Simulation summary

With r2SCAN, we obtain for Ca6WMoO12 (space group No. 148) an energy of formation of -3.00 eV/atom.
Calculations on YbMgIn (space group No. 189) with r2SCAN yield an energy of formation of -0.43 eV/atom.